Simulation summary

ωB97X-D3(BJ) gives the gas-phase ligand exchange Ti(N(CH3)2)4 + SiH(CH3)3 → TiH(N(CH3)2)3 + Si(CH3)3(N(CH3)2) a Ti–H internuclear separation for the new bond in the first-listed product of 1.73 Å, a Ti-H Mayer BO (bond formed, product 1) of 0.92, a net atomic charge of Ti in the first product by Hirshfeld partitioning of 0.43 e, a Si–N internuclear separation for the new bond in the second-listed product of 1.74 Å, a Mayer bond order between the newly bonded Si and N atoms in the second product of 1.07 and a Hirshfeld charge at the Si center of the second product of 0.41 e.